Simulation summary

- Sr4Zr3O10 [P21/c]: r2SCAN+rVV10 with PBEsol's Born charges and ε∞ (remark: the Ruddlesden-Popper cell can't hold tilts that may lower it) εs (at 0 K) 28.7
- SrHfO3 [Pnma]: PBEsol εs (at 0 K) 30.0
- BiScO3 [R3c]: PBEsol (remark: not checked against measurements; the cell is polar, so this may be a frozen ferroelectric's response) εs (at 0 K) 41.8
- Sr2ZrO4 [P42/ncm]: PBEsol εs (at 0 K) 23.3